Calculated properties

amorphous SiO$_2$ surface with an OH density of 4.1 nm⁻², reaction C3H9OSi* + H* → C3H10OSi at a full inhibitor layer of (dimethylamino)trimethylsilane (bound by SiMe3(NMe2) + H* → SiC3H9* + C2H7N; 2.8 per nm²), 1.45 nm² supercell | transition-state theory on rev-vdW-DF2//r²SCAN+rVV10 (remark: r2SCAN+rVV10 missed its lab check on layers' densities and losses; a lower path may exist; an unconfirmed saddle; one patch of a glass that a learned potential made; the slab has a lower form; with estimated vibrations) | Arrhenius activation energy in the forward direction at 250 °C: 1.44 eV | log10 of the first-order rate constant of the forward reaction in s⁻¹ at 250 °C: -0.4 | log10(k_−1/s⁻¹) for the reverse step at 250 °C: 10.9